DFT results

With r²SCAN+rVV10, we obtain for the reaction SiHCl* → SiCl* + H* (decomposition of an adsorbed fragment; the group's H moves to a surface Si atom that is bonded to its site) bridging neighbouring atoms of two dimers in one row (Si and Si) on otherwise clean Si(001)-2×1 (2.36 nm² cell) (remark: a state with two lone dangling bonds may have a lower, spin-polarized form; its electronic state is in doubt) a zero-point vibrational energy (ZPVE) correction to the reaction energy of -0.01 eV.